Calculated properties

formula  symmetry  case  method  remark  result
Pd5HgSb(111) surface  P4/mmm  -  r2SCAN  -  electron work function 4.7 eV
Ba15SnTe8O40  P1  -  r2SCANh  -  computed VBM–CBM gap 3.7 eV
NaCaRuGe2  C2/m  -  r2SCAN  -  bulk modulus 57 GPa
magnesium heptaboride (MgB7)  Imma  Cu dopant on a Mg site (Cu_Mg)  r2SCAN, against HSE06's band edges  -  donor CTL below the CB minimum 1.56 eV; acceptor transition level relative to the valence band maximum 0.98 eV; ionisation energy of the defect's deepest level with respect to the closer band edge 0.98 eV
Ho2Sn2O7  Fd-3m  -  HSE06  4f levels left out  computed VBM–CBM gap 4.5 eV
Hf3Pd3Al2  P63/mcm  -  r2SCAN  -  equilibrium crystal shape (ECS) elongation 1; flatness of the crystal's equilibrium form 1; area fraction of the dominant facet family in the Wulff shape 26 %; area-averaged γ of the equilibrium crystal shape (ECS) 1.909 J/m2; nanoparticle formation energy (size 5 nm) -0.487 eV per atom; ECS sphericity 0.97
In24V7SbO56  Fmm2  -  r2SCAN  -  density ρ 6.47 g cm⁻³; energy relative to competing phases 70 meV per atom; cohesive energy 4.84 eV per atom
HfTi2P(110) surface  P42/n  -  RPBE  -  N adsorption energy (RPBE) -1.72 eV
YNiIn2  Cmcm  -  r2SCAN  -  density ρ 7.61 g cm⁻³; energy relative to competing phases -23 meV per atom; cohesive energy 3.93 eV per atom; DOS at EF 0.41 per eV per atom
BiNi2O4  Fd-3m  -  r2SCAN  -  volume per atom 12 Å3/atom
AcIn3Al8Sb12  P1  -  HSEsol  -  volume per atom 31 Å3/atom
RbErTe2  R-3m  -  r2SCAN+rVV10  4f levels left out  computed VBM–CBM gap 1.6 eV